First-principles data

Task: estimate the PET-OMat-S (machine-learned potential) result for the H_{i}⁰ defect in Zr4C3Si in P6_3/mmc, no. 194 (64-atom cell, from the pure elements).
Answer: energy of formation -0.12 eV

Task: estimate the PBEsol result for MgCd3Ti4N8 in P1.
Answer: hole effective mass (harmonic mean over directions) 1.398 m0

Q: What does r2SCAN give for a slab cut parallel to the (110) plane of LaSc2Al3 (about 12 Å thick (on the ordered crystal's own axes), with Ga for the outermost Al)?
A: The D(E) averaged from about 0.2 eV below to about 0.2 eV above EF is 0.525 states/eV per atom.

Q: What does PBEsol give for CrAl(0 1 0) in Pnma, no. 62 (4.1 Å film) (remark: doubtful)?
A: The surface energy γ is 1.96 J/m^2.